| compound | space group | case | theory | remark | result |
|---|---|---|---|---|---|
| ZnIn8Al6SiP16 | P-4, no. 81 | - | r2SCAN+rVV10 | - | net moment 0.00 μB per atom |
| MgNi21In6N7 | R-3, no. 148 | - | r2SCAN | - | bulk modulus 201 GPa |
| Li3RuIr6 | P-6m2 | - | r2SCAN+rVV10 | - | energy of formation 0.00 eV per atom |
| Tm6AgTe2 | P-62m, no. 189 | - | PBEsol | - | density 10.09 g/cm³; energy above competing phases 8 meV/atom; states at Fermi level 1.04 per eV per atom |
| LiGdOSe | P4/nmm, no. 129 | - | r2SCAN | - | bulk modulus 69 GPa |
| Li4Ag5CuCd4In10S24 | P1, no. 1 | - | r2SCAN+rVV10 | - | shear modulus 16 GPa; Young's modulus 44 GPa |
| In19AlSb4As16 | P1 | (2-21) surface | r2SCAN | - | surface energy 0.47 J/m² |
| KV3S6 | P-62m, no. 189 | - | r2SCAN | - | bulk modulus 38 GPa |
| Ba9Sb2Te6 | P-31m, no. 162 | - | r2SCAN+rVV10 | - | volume 46.5 Å³ per atom |
| Li2MgNiAs2 | I-42d, no. 122 | - | r2SCAN+rVV10 | - | energy of formation -0.53 eV per atom |
| LiBa24N8F23 | Cm, no. 8 | - | r2SCANh | the magnetic order is undecided | largest atomic moment 0.04 μB; magnetisation 0.02 T |
| HfTa3Ir4Ge4H | Cm, no. 8 | treated as non-magnetic | r2SCAN | - | volume 16.9 Å³ per atom |
| Li3Ga4AsTe6 | R3, no. 146 | - | r2SCAN | - | energy of formation -0.68 eV per atom |
| Ca3Ga2Sn3O12 | I-42d, no. 122 | - | r2SCAN | - | volume 12.8 Å³ per atom |
| TiV2C2 | R-3m, no. 166 | - | LDA | - | shear modulus 109 GPa; Young's modulus 285 GPa |
| (0 0 1)-oriented RhTeBr surface | Pmmn, no. 59 | - | r2SCAN+rVV10 | - | work function 6.08 eV |
| CoOsAl2 | Fm-3m | - | r2SCAN | - | shear modulus 127 GPa; Young's modulus 313 GPa |
| Cs3SnTe3 | C2/c | - | HSEsol | - | net moment 0.00 μB per atom |
| ordered CdTe0.25S1.75 | R3, no. 146 | - | HSE06 | - | calculated least direct gap 2.17 eV; calculated band gap with spin-orbit coupling 1.83 eV |
| Cs5Y6CuSe12 | P321, no. 150 | - | r2SCAN+rVV10, with faces that a learned potential relaxed and DFT didn't | - | formation energy of a 5 nm particle, from slabs that a learned potential relaxed and DFT didn't -1.815 eV per atom |
| V2WS4 | P-1 | - | HSE06 | - | calculated band gap 0.00 eV |
| MgGa2Se4 | P2/m | - | r2SCAN+rVV10 | - | volume 24.5 Å³ per atom |
| CsRuIr2As3 | C2, no. 5 | - | r2SCAN | - | shear modulus 24 GPa; Young's modulus 60 GPa |
| HfCo2Si2 | Pbcm, no. 57 | - | r2SCAN | - | net moment 0.14 μB per atom |
| Ti2TaIr3 | Pmma, no. 51 | - | r2SCAN | - | density 15.46 g/cm³; energy above competing phases 56 meV/atom; cohesive energy 7.26 eV/atom; states at Fermi level 0.84 per eV per atom |
| (0 1 0)-oriented ordered Mg0.4Zn0.6O surface | Pna21, no. 33 | - | r2SCAN | - | surface energy 1.27 J/m² |
| ScRhO3 | R32, no. 155 | - | HSE06 | - | calculated least direct gap 3.12 eV; calculated band gap with spin-orbit coupling 3.06 eV |
| (2 0 1)-oriented MgNiIr5CdB2 surface | P2/m, no. 10 | - | r2SCAN | - | surface energy 1.93 J/m² |
| MgZr3N | Pm-3m, no. 221 | neutral V(N) center | r2SCAN | - | change of the net moment by a vacancy 0.00 μB |
| (10-13)-oriented YRh2 surface | P63/mmc, no. 194 | - | r2SCAN | - | surface energy 1.90 J/m² |
| (1 2 1)-oriented Y5Rh4 surface | Pnma, no. 62 | - | r2SCAN | - | surface energy 1.26 J/m² |
| MgGa2SiN4 | I-42m, no. 121 | - | G0W0 with spin-orbit coupling | - | calculated band gap 4.63 eV |